{"compound": "In4SbTe3", "space_group": "I4/mmm", "system": "(100) surface, 12.3 Å film", "method": "SOGGA", "near-Fermi-level density of states (DOS, window half-width ≈ 0.2 eV) [states/eV per atom]": 0.370}
{"compound": "Mg3Y2Co2", "space_group": "Cmmm", "system": "(100) surface, 3.7 Å film", "method": "HSE", "near-Fermi-level density of states (DOS, window half-width ≈ 0.2 eV) [states/eV per atom]": 0.389, "spin polarisation of the electronic states near the Fermi level [%]": 9.58, "maximum local spin moment [μB]": 1.841}
{"compound": "Ta₄W₅(10-10)", "space_group": "P-3m1, no. 164", "system": "film 15.7 angstroms in thickness", "method": "HSE", "near-Fermi-level density of states (DOS, window half-width ≈ 0.2 eV) [states/eV per atom]": 0.664}
{"compound": "ordered Ta₀.₅Nb₀.₅W(110)", "space_group": "P4/mmm, no. 123", "system": "film 11.3 angstroms in thickness", "method": "vdW-DF3-opt1", "near-Fermi-level density of states (DOS, window half-width ≈ 0.2 eV) [states/eV per atom]": 0.802}
{"compound": "Co₂PdSi₂", "space_group": "P4/mbm, no. 127", "method": "r²SCAN", "near-Fermi-level density of states (DOS, window half-width ≈ 0.2 eV) [states/eV per atom]": 0.512}
{"compound": "Ag2ZnIn", "space_group": "I4/mmm", "system": "(100) surface, 6.2 Å film", "method": "LDA", "remark": "doubtful", "near-Fermi-level density of states (DOS, window half-width ≈ 0.2 eV) [states/eV per atom]": 0.508}
{"compound": "CrB-type niobium monoboride(100)", "space_group": "Cmcm, no. 63", "system": "film 9.8 angstroms in thickness", "method": "optB88-vdW", "near-Fermi-level density of states (DOS, window half-width ≈ 0.2 eV) [states/eV per atom]": 0.509}
{"compound": "MgY₂(110)", "space_group": "P4/mmm, no. 123", "system": "film 5.2 angstroms in thickness", "method": "r²SCAN", "near-Fermi-level density of states (DOS, window half-width ≈ 0.2 eV) [states/eV per atom]": 1.456}